Calculations on ThTe3 (P21/m) with rev-vdW-DF2 yield a formation enthalpy of -0.95 eV atom⁻¹.
Calculations on KLiY2O4 (R-3m, rhombohedral) with DFT-r2SCAN yield a crystallographic density Dx of 4.25 g cm⁻³ and an atomization energy per atom of 5.79 eV atom⁻¹.
Calculations on the (111) facet of LaPt3 (Pm-3m, cubic) with DFT-PBE yield a work function φ of 3.83 eV.
Calculations on an interstitial He atom (He_i) in YNi2Si (Pnma, orthorhombic) with DFT-r2SCAN yield a binding energy of an extra helium atom to the host lattice of -2.08 eV, an excess volume of the cell with one added He atom over the pristine cell of 6.0 Å3 and a net cell magnetic moment change ΔM for one added He atom of 0.00 Bohr magnetons.